Simulation summary

RbLiZnO2 [C2/m] | PBEsol | electron effective mass: 0.33 m₀
YSc2H3I6 [Cm] | HSE06+D3(BJ) (remark: doubtful) | electron effective mass: 0.95 m₀
Cd4AsSe2I [I-42m] | HSE06 | electron effective mass: 0.10 m₀
ordered WS1.5Te0.5 [C2/m] | GLLB-SC | electron effective mass: 0.58 m₀
ordered AgGaSe0.75S1.25 [P1] | AK13 | electron effective mass: 0.27 m₀
AuGaBrI3 [P1], freestanding sheet, 2L | rev-vdW-DF2 (remark: doubtful) | electron effective mass: 1.65 m₀
Mg2Zn4Se2S3Te [Cm] | r²SCAN | electron effective mass: 0.19 m₀
RbMgBi [P4/nmm] | PBEsol | electron effective mass: 0.06 m₀
Sn3SiSeO7 [C2] | r²SCAN | electron effective mass: 0.26 m₀
AgHg2AlSe4 [I-42m] | r²SCAN | electron effective mass: 0.06 m₀
ordered Mg0.5Zn0.5Ga2Se3Te [C2] | r²SCAN | electron effective mass: 0.18 m₀
In3Ga3Se4Te2 [Cm] | r2SCAN+D4 | electron effective mass: 0.14 m₀
AgZnAlTe3 [P1] | HSE06 | electron effective mass: 0.14 m₀
Mg3La3Cu3As5P [P31m] | AM05 | electron effective mass: 0.47 m₀
Zn7S3Se4 [Imm2] | r²SCAN | electron effective mass: 0.15 m₀
BrCl [Cmcm] | PBEsol+D3(BJ) | electron effective mass: 1.30 m₀
CuAl2AsSe2 [F222] | rSCAN | electron effective mass: 0.20 m₀
ScSiSe3 [R-3], sheet, 1 layer | HSE12 | electron effective mass: 0.47 m₀
Mg2SeI2 [P-3m1] | LDA | electron effective mass: 0.38 m₀
ordered CdHf0.5Ti0.5O3 [R3] | PBEsol | electron effective mass: 0.75 m₀
CuAg3Al4O8 [R-3m] | r²SCAN | electron effective mass: 0.56 m₀
SrCaSCl2 [P2/m] | r2SCAN+D3(BJ) | electron effective mass: 0.71 m₀
LaIn2ScO6 [P1] | r²SCAN | electron effective mass: 0.38 m₀
CuB2C8N8 [C2/m], freestanding sheet, 2L | rVV10 | electron effective mass: 8.89 m₀
ordered MgGe0.5Si0.5O3 [P2_1/c] | r²SCAN | electron effective mass: 0.48 m₀
Rb3Lu2ScPo6 [C2/m] | r²SCAN (remark: doubtful) | electron effective mass: 0.60 m₀
GaAlSeS [P3m1] | rVV10 | electron effective mass: 0.17 m₀
BeAg2SiTeSe3 [P1] | r²SCAN | electron effective mass: 0.17 m₀
ordered In0.2Ga0.8As0.8Sb0.2 [Cm] | r²SCAN | electron effective mass: 0.03 m₀
LiTlCl4 [C2/m] | HSE06+D3 | electron effective mass: 0.55 m₀
Al2In4PAs5 [P1] | r²SCAN | electron effective mass: 0.07 m₀
Cs3GaAs2 [C2/c] | r²SCAN | electron effective mass: 0.29 m₀